First-principles data

Formula & Symmetry & System & Theory & Remark & ΔE$_{f}$ [eV] \\
\hline
Ge$_{3}$Si & P-6m2, No. 187 & V$_{\mathrm{Ge}}$ (q = 0) center (next to 1 Ge and 3 Si), in the silicon-rich limit, using a cell of 32 atoms & r2SCAN meta-GGA & - & 3.39 \\
InLiO & P4/mmm & neutral In interstitial, 24-atom cell, from the pure elements & rev-vdW-DF2 & doubtful: it includes the strain energy of another functional's geometry & 0.95 \\
C15 Laves phase BaPd$_{2}$ & - & O$_{\mathrm{i}}$ (q = 0) center, in the barium-rich limit, using a cell of 24 atoms & r²SCAN+rVV10 & doubtful: it includes the strain energy of another functional's geometry & -1.24 \\
Ni$_{3}$RuSi$_{8}$ & Pm-3m, No. 221 & V$_{\mathrm{Ni}}$ (q = 0) center, 24-atom supercell, referenced to the pure elements & PET-OMat-S (machine-learned potential) & - & 2.22 \\
NaMgAs & P4/nmm, No. 129 & As$_{\mathrm{i}}$ (q = 0) center, (001) biaxial strain ε = -2.4%, 24-atom cell, relative to the pure elements & revPBE+D3(BJ) & doubtful: it includes the strain energy of another functional's geometry & 1.79 \\
GaAlP2 & P-4m2 & neutral Ga-on-P antisite, 32-atom cell, from the pure elements & PBEsol+D3(BJ) & doubtful: it includes the strain energy of another functional's geometry & 3.12 \\
zirconium diphosphide & Pnma, No. 62 & Zr$_{\mathrm{i}}$ (q = 0) center, in the phosphorus-rich limit, using a cell of 24 atoms & GGA-PBEsol & - & 8.11 \\
In$_{2}$Ga$_{3}$PAs$_{4}$ & Cm, No. 8 & V$_{\mathrm{Ga}}$ (q = 0) center (site 1 of 3), 30-atom supercell, referenced to the pure elements & GGA-PBEsol & - & 3.19 \\
wurtzite silicon carbide & - & Li$_{\mathrm{i}}$ (q = 0) center, C-rich chemical potentials, 36 atoms per supercell, biaxial ε$_{∥}$ = +1.5% in (0001) & r2SCAN meta-GGA & doubtful: it includes the strain energy of another functional's geometry & 3.19 \\
Sc$_{5}$InN$_{6}$ & Cmmm, No. 65 & V$_{\mathrm{N}}$ (q = 0) center (site 1 of 4), 24-atom supercell, referenced to the pure elements & GGA-PBEsol & doubtful & 2.01 \\
WMoSi4 & P4/mmm & neutral Si vacancy (next to 1 Mo, 5 Si and 4 W), 24-atom cell, from the pure elements & WC & doubtful: it includes the strain energy of another functional's geometry & 3.03 \\
ScBiO$_{2}$Te & Fmm2, No. 42 & Bi$_{\mathrm{Te}}$ (q = 0) center, (110) biaxial strain ε = -2% (indexed on the ordered crystal's axes), 25 atoms per cell, elemental reference states & MACE-MPA-0+D3(BJ) (machine-learned potential) & - & 1.74 \\
AgCuAl2 & P2/m & neutral Cu vacancy, 32-atom cell, from the pure elements & GGA-PBE & - & 0.65 \\
Ce$_{2}$ZrS$_{6}$ & P-3m1, No. 164 & Ce$_{\mathrm{Zr}}$ (q = 0) center, 36-atom supercell, referenced to the pure elements & GGA-PBEsol & - & -0.89 \\
In2Ga2Al3P7 & I-4m2 & neutral In-on-Ga antisite, 28-atom cell, from the pure elements & revPBE+D3(BJ) & doubtful: it includes the strain energy of another functional's geometry & 0.41 \\
Ge$_{3}$Si$_{3}$N$_{8}$ & R3, No. 146 & V$_{\mathrm{N}}$ (q = 0) center (next to 3 Ge), 28-atom supercell, referenced to the pure elements & DFT-LDA & doubtful: it includes the strain energy of another functional's geometry & 3.46 \\
AgPS$_{3}$ & C2/m, No. 12 & S$_{\mathrm{Ag}}$ (q = 0) center, 30-atom supercell, referenced to the pure elements & GGA-PBEsol & - & 1.20 \\
cubic ReO3 & Pm-3m & neutral Re vacancy, 32-atom cell, Re-rich & r2SCAN meta-GGA & - & 12.55 \\
HfSnSi$_{2}$O$_{8}$ & I-4m2, No. 119 & Sn$_{\mathrm{Si}}$ (q = 0) center (site 2 of 2), 36-atom supercell, referenced to the pure elements & RPBE & doubtful: it includes the strain energy of another functional's geometry & 6.47 \\
Hf$_{3}$ZrO$_{8}$ & I-42m, No. 121 & V$_{\mathrm{Hf}}$ (q = 0) center (site 2 of 2), 24-atom supercell, referenced to the pure elements & WC & doubtful: it includes the strain energy of another functional's geometry & 17.09 \\
Pd$_{3}$Bi$_{2}$S$_{2}$ & R-3m, No. 166 & Bi$_{\mathrm{S}}$ (q = 0) center, 28-atom supercell, referenced to the pure elements & PET-OMAD-S (machine-learned potential) & - & 0.75 \\
TaNbN$_{2}$ & P-6m2, No. 187 & V$_{\mathrm{N}}$ (q = 0) center, 36-atom supercell, referenced to the pure elements & GGA-PBE & - & 4.50 \\
TaNb$_{3}$N$_{4}$ & P-6m2, No. 187 & Ta$_{\mathrm{Nb}}$ (q = 0) center (site 2 of 2), 32-atom supercell, referenced to the pure elements & r2SCAN meta-GGA & - & 0.18 \\
Hf$_{2}$ZrTiO$_{8}$ & I-4, No. 82 & Zr$_{\mathrm{Hf}}$ (q = 0) center (4-fold site), 24-atom supercell, referenced to the pure elements & revTPSS & doubtful: it includes the strain energy of another functional's geometry & 0.26 \\